According to r²SCAN, RuCoAs₄ [P2/m, No. 10] has a shear modulus of 111 GPa, a Young's modulus of 267 GPa, a Poisson ratio of 0.20, a density of 7.90 g/cm³, a hydrostatic bulk modulus of 147 GPa and a universal anisotropy index of 0.57. According to r2SCAN+rVV10, Pa₃IBr₇ [P3m1, No. 156] has a calculated least direct gap of 0.73 eV and a calculated band gap with spin-orbit coupling of 0.44 eV.